Calculated properties

reaction P(CF3)3(g) + e⁻ → P(CF3)2⁻(g) + CF3(g) by r2SCAN-D4//ωB97X-D3(BJ) (remark: not checked against measurements) => thermochemical threshold energy at 0 K 0.06 eV